Calculated properties

| Formula | System | Theory | Remark | log₁₀ of the uptake-rate ratio of oxidized Ru to SiO2 at 150 °C | log₁₀ of the uptake-rate ratio of oxidized Ru to SiO2 at 250 °C | log₁₀ of the uptake-rate ratio of oxidized Ru to SiO2 at 350 °C |
|---|---|---|---|---|---|---|
| disordered RuO2 layer on Ru(0001), with 3.8 OH per nm² (a model of ruthenium's native oxide) versus amorphous SiO2 with 4.1 OH per nm² | initial uptake of HfCl4 after the inhibitor acetylacetone (enol) (100 Pa; a full layer wherever it stays), P_prec = 10 Pa | transition-state theory on rev-vdW-DF2//r2SCAN+rVV10 (no better than guessing on published processes) | this method missed its lab check on sticking probabilities; first steps on ideal surfaces, not a film's selectivity; one patch of a glass that a learned potential made; the slab has a lower form; this approach missed its lab check on selectivity; uptake on oxidised Ru is rough | 0.1 | 0.4 | 0.8 |